First-principles data

orthorhombic ordered Hf0.5Zr0.25Ti0.25O2 [No. 65], (010) plane strained biaxially by -2.4% by HSEsol → computed minimum vertical band gap 4.418 eV